DFT results

| formula | symmetry | functional | remark | result |
|---|---|---|---|---|
| tetragonal Hg2TeSe | P-4m2, No. 115 | r²SCAN | - | volume 32.5 Å³ per atom |
| orthorhombic Ti2IrGe5 | C222, No. 21 | rSCAN | - | formation energy -0.26 eV per atom |
| triclinic In4S2Te3Se | P1, No. 1 | r²SCAN | without LO-TO splitting | highest zone-center phonon 337 cm⁻¹ |
| orthorhombic Cs4Au2SbP | Amm2, No. 38 | r²SCAN | - | volume 38.9 Å³ per atom |